Q: What does r2SCAN meta-GGA give for AlGa2Nb (space group I4/mmm, tetragonal)?
A: The calculated VBM–CBM gap is 0.00 eV.

Task: estimate the r2SCAN meta-GGA result for Zr6Ge2Si9P (space group P-1, triclinic).
Answer: compression modulus 126 GPa

Task: estimate the r2SCAN+U+rVV10 result for Ti3Ge7WTcF32 (space group Cm, monoclinic).
Answer: formation energy -2.67 eV atom⁻¹

Q: What does r2SCAN+U+rVV10 give for the (011) surface of Ni(NO3)2·2H2O (space group P21/c)?
A: The surface energy per unit area is 0.41 J m-2.

Q: What does r2SCANh give for NaLaMg4Zn12N12 (space group P312)?
A: The density ρ is 5.84 g/cm3 and the E_compound − E_competing phases is 36 meV per atom.

Q: What does r2SCAN meta-GGA give for GaMgY4Si2 (space group I4/mcm, tetragonal)?
A: The V/N is 23.7 Å³/atom.

Q: What does RPA, on RPBE's structures give for a (001) slab of IrHf2ScGeAs (space group Pmmn, orthorhombic) (sites: 1)?
A: The E_ads^RPA(CO) is -0.55 eV.

Task: estimate the r2SCAN meta-GGA result for PtNi2B3 (space group Cmcm, orthorhombic).
Answer: V/N 8.9 Å³/atom

Q: What does r2SCAN meta-GGA give for CoNiN (space group P4/mmm, tetragonal)?
A: The density ρ is 7.79 g/cm3, the E_compound − E_competing phases is 134 meV per atom, the cohesive energy Ec is 4.61 eV atom⁻¹ and the DOS at the Fermi level is 0.51 per eV per atom.

Task: estimate the r2SCAN+rVV10 result for a (211) slab of Os2TaHf (space group Fm-3m, cubic).
Answer: surface energy per unit area 2.87 J m-2

Task: estimate the DFT (PBEsol) result for Bi2Ca5SrBaSiO6 (space group Cmcm, orthorhombic).
Answer: compression modulus 53 GPa

Q: What does r2SCAN meta-GGA give for W4NiMg3Pb2Ca2Sr4O24 (space group P-1, triclinic)?
A: The compression modulus is 147 GPa.